First-principles data

With r2SCAN, we obtain for V_Cd (q = 0) in CsAuCdSe₂ in C2/m (30-atom cell, from the pure elements) a ΔEf of 3.2 eV.

With HSE06, we obtain for A15 Mo₃Pt in Pm-3n a density of states within about 0.4 eV of the Fermi energy of 0.762 states/eV per atom.

With LDA, we obtain for CaLaAg4Si4 in P4/mmm a density of states within about 0.4 eV of the Fermi energy of 0.266 states/eV per atom.

With HSE06, we obtain for Sn substituting for Ga in Mg2Cu3Ga in P63/mmc (1 in 6) (remark: doubtful: it includes the strain energy of another functional's geometry) a substitutional energy of 0.3 eV.